Computed values

compound  functional  result
AlN(101̄0)/OsSb₂(101) interface, fit 2  r2SCAN+rVV10 with HSE06 band edges  valence band offset ΔE_v (positive if lower in OsSb₂) -2.00 eV; conduction band offset ΔE_c (positive if lower in OsSb₂) 2.76 eV
KBr(100)/SnTe(100) interface  r2SCAN+rVV10 with HSE06 band edges  valence band offset ΔE_v (positive if lower in SnTe) -3.24 eV; conduction band offset ΔE_c (positive if lower in SnTe) 2.02 eV
Fm-3m NaH(100) on F-43m CdTe(110)  r2SCAN+rVV10 with HSE06 band edges  valence band offset ΔE_v (positive if lower in CdTe) -1.32 eV; conduction band offset ΔE_c (positive if lower in CdTe) 2.28 eV
BiNbO₄(110)/hexagonal BN(0001) interface  r2SCAN+rVV10 with HSE06 band edges  valence band offset ΔE_v (positive if lower in BN) -0.841 eV; conduction band offset ΔE_c (positive if lower in BN) -2.22 eV